Crystal & System & Theory & Remark & Thermodynamic transition level ε(+1/0) relative to the valence band maximum of amorphous ZrO₂ [eV] & (+1/0) charge transition level below the CBM of amorphous ZrO₂ [eV] & Thermodynamic transition level ε(+1/0) relative to the valence band maximum of amorphous Al₂O₃ [eV] & (+1/0) charge transition level below the CBM of amorphous Al₂O₃ [eV] \\
\hline
Zr-on-Al substitutional defect near the amorphous ZrO₂/amorphous Al₂O₃ heterointerface & at a depth of 1.0 Å in amorphous Al₂O₃ from interface 1, 5-fold coordinated by O & DFT-HSE06 & one site in one model; a metastable level; the glass itself may hold the carrier; this method missed its lab check & 4.81 & 0.26 & 4.82 & 0.61 \\